Computed values

F1 Se2 Tl2 V1 (P21/m) was studied in r2SCAN, where its unsigned on-site spin magnetic moment (V, w/ SOC) equals 1.92 Bohr magnetons and its net spin magnetic moment including spin–orbit interaction equals 2.00 μB per formula unit.